Compound  System  Method  Remark  Segregation energy relative to the film center (negative if favorable) [eV per Gd]
free-standing Hf₀.₅Zr₀.₅O₂ slab (parent phase: tetragonal P42/nmc, orientation: (101), cation layers: 6)  indexed on a 3.6 × 3.6 × 5.2 Å cell, Hf and Zr in alternate planes, bare, doped with 2 Gd for Hf and 1 O vacancy per 45 Å² cell, dopants in the second cation layer  PBEsol on r²SCAN+rVV10 geometries  the same calculation in r2SCAN+rVV10 missed its lab check; the doped film is only metastable with the dopants in the middle  -0.482
free-standing HfO₂ slab (parent phase: monoclinic P21/c, orientation: (1̄11), cation layers: 6)  bare, doped with 2 Gd for Hf and 1 O vacancy per 44 Å² cell, dopants in the second cation layer  r²SCAN+rVV10  this method missed its lab check  -0.342
free-standing ZrO₂ slab (parent phase: tetragonal P42/nmc, orientation: (101), cation layers: 6)  indexed on a 3.6 × 3.6 × 5.2 Å cell, bare, doped with 2 Gd for Zr and 1 O vacancy per 45 Å² cell, dopants in the outermost cation layer  LDA on r²SCAN+rVV10 geometries  the same calculation in r2SCAN+rVV10 missed its lab check; the doped film is only metastable with the dopants in the middle  -0.505